Simulation summary

Crystal	System	Theory	Remark	⁷¹Ga quadrupole coupling constant (C_Q) [MHz]
amorphous InGaZnO4 (cooled at 270 K/ps)	Ga atom (bonded to 4 O at 1.80 to 1.89 Å) (the lower in coupling of 2 such), defect-free, quenched sample 2	r2SCAN with semicore states	such values missed their lab check; a learned potential made the glass	17.4